Simulation summary

At the r²SCAN level, LaU₃As₄ [No. 221] shows a near-Fermi-level density of states (DOS, window half-width ≈ 0.4 eV) of 0.991 states/eV per atom, a near-EF spin polarization of 79.52 %, a largest on-site spin moment of 2.516 Bohr magnetons and a formation energy referenced to the Fm-3m phases of UAs and LaAs of 6.459 meV/atom.